MACE-MPA-0 (machine-learned potential) gives YLuAl2O6 [I-42m, No. 121] a formation energy per atom of -3.4 eV atom⁻¹.
DFT-PBE gives Li2ScVRh4 [R-3m, No. 166] a formation energy per atom of -0.5 eV atom⁻¹.
DFT-PBEsol predicts that RbKO [P4/nmm, No. 129] has a formation energy per atom of -0.9 eV atom⁻¹.
DFT (LDA) predicts that InB2N3 [P3m1, No. 156] (remark: doubtful: it includes the strain energy of another functional's geometry) has a formation energy per atom of -0.4 eV atom⁻¹.